We ran transition-state theory on r2SCAN+rVV10 on H2O adsorbed on a full inhibitor layer of benzotriazole (bound by benzotriazole + OH* → C6H4N3* + H2O; 2.1 per nm²) on amorphous SiO2 with 4.1 OH per nm² (1.45 nm² cell) (remark: this method missed its lab check on layers' densities and losses; one patch of a glass that a learned potential made; the slab has a lower form) and found that its Arrhenius activation energy for molecular desorption (250 °C) is 0.62 eV, its log10 of the desorption prefactor of the molecularly adsorbed species in s⁻¹ at 250 °C is 16.6, its log10 k_des (k_des in s⁻¹) for desorption of the intact molecule at 150 °C is 9.2, its log10 k_des (k_des in s⁻¹) for desorption of the intact molecule at 250 °C is 10.6, its log10 k_des (k_des in s⁻¹) for desorption of the intact molecule at 350 °C is 11.6 and its log10 k_des (k_des in s⁻¹) for desorption of the intact molecule at 450 °C is 12.3.